Crystal & Space group & Method & E$_{form}$ [eV per atom] \\
\hline
ZnPb$_4$S$_4$Se & #160 & HSE06 hybrid DFT & -0.53 \\